First-principles data

Sr3Pd2Cu4 (C2/m) | r²SCAN | nearest-neighbour Cu–Cu distance: 2.39 Å | Pd–Cu nearest-neighbor distance: 2.51 Å | Sr–Cu nearest-neighbor distance: 3.22 Å
α-cesium fluorosulfite (Pnma) | r²SCAN | energy separation between the two highest valence bands: 0.00 eV